DFT results

Calculations on Ir4Al5 [#139] with DFT-r2SCAN yield a calculated band gap of 0.00 eV.

Calculations on LaSiBO5 [#14] with DFT-HSE06 yield a calculated band gap of 7.00 eV.

With DFT-HSE06, we obtain for Be6HgH12 [R-3] a calculated band gap of 4.47 eV.

Calculations on Tl4Sr8Nb11MoO39N [P1] with r2SCANh yield a calculated band gap of 1.97 eV.